compound & symmetry & system & theory & remark & result \\
\hline
TiW$_7$O$_{16}$ & P1, no. 1 & - & r2SCAN & - & near-Fermi-level density of states (DOS, window half-width ≈ 0.4 eV) 0.274 states/eV per atom \\
Pt$_7$Ag$_5$ & P2/m, no. 10 & - & HSE06 & doubtful: it includes the strain energy of another functional's geometry & E$_{form}$ 0.0 eV per atom \\
Y2OI2 & C2/m & - & r²SCAN+D3(BJ) & - & mean separation ⟨d⟩ between iodine and its 3 closest neighbors 3.124 Å \\
KBiSeTe & R3m & - & HSE06 & - & effective mass of electrons 0.18 m0 \\
full-Heusler TiRu$_2$Ge(110) & - & 8.5 Å thick film & TASK & - & near-Fermi-level density of states (DOS, window half-width ≈ 0.2 eV) 0.415 states/eV per atom \\
MoPAs(110) & C2/m, no. 12 & 5.9 Å thick film & r²SCAN+SOC & - & near-Fermi-level density of states (DOS, window half-width ≈ 0.2 eV) 0.531 states/eV per atom \\
Ba$_2$SrRu$_3$O$_9$ & R$\bar{3}$m, no. 166 & - & PBEsol & - & average volume per atom 13 Å^3/atom \\
Ti$_3$V$_3$Pt$_2$ & R32, no. 155 & - & HSE06 & - & bulk modulus B 212 GPa \\
Ga2O3 & Ia-3 & neutral Ga vacancy (site 1 of 2), 40-atom cell & r2SCAN & - & avg. 1NN radial relaxation around the defect (+ outward, − inward) 0.126 Å; largest displacement of a host atom 0.200 Å \\
Ce$_2$Pd$_2$Cd(100) & P4/mbm, no. 127 & 3.8 Å thick film & PBEsol+SOC & - & near-Fermi-level density of states (DOS, window half-width ≈ 0.2 eV) 3.505 states/eV per atom; max. atomic spin moment m$_s$ 0.956 μ_B; largest orbital moment magnitude on any atom 0.824 μ_B \\
LiSr$_2$Fe$_2$N$_3$ & C2/c, no. 15 & $\mathrm{Co_{Fe}}$, 1 of 8 replaced & HSE06 & - & calculated largest spacing between adjacent energy levels near the Fermi level 1.675 eV; calculated ε(lowest unoccupied) − ε(highest occupied) 1.675 eV; net spin magnetisation per cell 1 μ_B; max. atomic spin moment m$_s$ 3.010 μ_B \\
SrMgZn2Ge2 & - & (11-20) film, about 9 Å thick (on the ordered crystal's own axes) & r2SCAN & - & electron affinity (EA) 3.2 eV \\
Zr2Ta3Ir & P63/mmc & neutral Ta vacancy, 36-atom cell & r2SCAN & - & avg. 1NN radial relaxation around the defect (+ outward, − inward) -0.009 Å; largest displacement of a host atom 0.131 Å \\
HfNbWC3 & P3m1 & - & PBEsol & - & bulk modulus B 318 GPa \\
half-Heusler TiRhSb(110) & - & 10.7 Å thick film & HSE06 & - & calculated minimum direct energy gap 0.641 eV \\
Hf$_6$NbC$_7$ & R$\bar{3}$m, no. 166 & - & TM & - & near-Fermi-level density of states (DOS, window half-width ≈ 0.4 eV) 0.196 states/eV per atom \\
MgI$_2$ & P3m1, no. 156 & free-standing 2D crystal, 4-layer slab & HSE06+D3 & - & calculated minimum direct energy gap 4.860 eV \\
ScSi2TaO8 & I-4 & - & HSE06 & - & calculated largest spacing between adjacent energy levels near the Fermi level 5.274 eV; calculated ε(lowest unoccupied) − ε(highest occupied) 5.274 eV \\
Al$_6$As$_5$Sb & Pm, no. 6 & - & MGGAC & - & calculated largest spacing between adjacent energy levels near the Fermi level 1.747 eV; calculated ε(lowest unoccupied) − ε(highest occupied) 1.747 eV \\
NiSnSb(0001) & R$\bar{3}$m, no. 166 & 21.1 Å thick film & HSE06 & doubtful: it includes the strain energy of another functional's geometry & surface energy 0.4 J/m² \\
PbGe3 & I-42d & - & r2SCAN & - & ρ 6.552 g/cm^3; mean nearest-neighbor separation 2.541 Å; unit-cell edge length a 6.018 Å; lattice constant c 11.90 Å; mean separation ⟨d⟩ between lead and its 4 closest neighbors 2.724 Å \\
Cs$_2$OsO$_2$F$_4$(010) & C2/m, no. 12 & 9.5 Å thick film & vdW-DF-cx & - & valence band maximum below the vacuum level 4.5 eV \\
Sr$_2$PdAg & Fm$\bar{3}$m, no. 225 & - & mTASK & - & calculated E$_{gap}$ 0.0 eV \\
Zr$_3$Fe$_2$Ir(110) & P4/mmm, no. 123 & 4.5 Å thick film & HISS & - & work function φ 3.9 eV \\
NaSrBi(10$\bar{1}$0) & P$\bar{6}$2m, no. 189 & 14.4 Å thick film & sX-LDA & - & valence band maximum below the vacuum level 3.2 eV \\
Ca$_2$Al$_2$O$_5$ & Ima2, no. 46 & $\mathrm{Pd_{Al}}$ (4-fold site), 1 of 8 replaced & SevenNet-0 (machine-learned potential) & - & substitution energy 7.5 eV \\
CrTiWN$_3$ & P3m1, no. 156 & neutral $\mathrm{O_{i}}$, 24-atom simulation cell & r2SCAN & doubtful: the cells may be in different spin or electronic states, so their differences needn't come from the stated change & near-Fermi-level density of states (DOS, window half-width ≈ 0.4 eV) 0.281 states/eV per atom; net spin magnetisation per cell 3.898 μ_B \\
Cs2IrCl4Br2 & No. 139 & - & PBEsol & - & near-Fermi-level density of states (DOS, window half-width ≈ 0.4 eV) 0.662 states/eV per atom; near-E$_F$ spin polarization -29.64 %; max. atomic spin moment m$_s$ 0.580 μ_B \\
Be$_2$HgZnSe$_4$ & Cm, no. 8 & $\mathrm{As_{Se}}$ (next to 3 Be and 1 Zn), 4.17% As substitution & r2SCAN & - & unit-cell edge length a 13.19 Å; cell parameter along the b axis 3.863 Å; lattice constant c 6.778 Å; mean dopant-site bond length (CN = 4) 2.288 Å; change in average atomic volume -0.467 % \\
VMoAs$_4$(010) & Cm, no. 8 & 8.2 Å thick film & HSE06 & doubtful: it includes the strain energy of another functional's geometry & surface energy 1.5 J/m² \\
Nb$_2$Pt$_9$Au & P4/mmm, no. 123 & $\mathrm{Ti_{Nb}}$, 1 of 8 replaced & PBEsol & - & substitution energy -0.9 eV \\
Zr6SiSb2 & P31m & - & HISS & - & near-Fermi-level density of states (DOS, window half-width ≈ 0.4 eV) 0.348 states/eV per atom \\